DFT results

At the HISS level, VMnFeSn in F-43m shows a bulk modulus of 241 GPa.
At the HSE06 hybrid DFT level, MgY2ScP in P4/mmm shows a bulk modulus of 61 GPa.